Computed values

Ni2AuPtSi4 (Pm, #6) / SevenNet-0 (machine-learned potential) / compression modulus: 135 GPa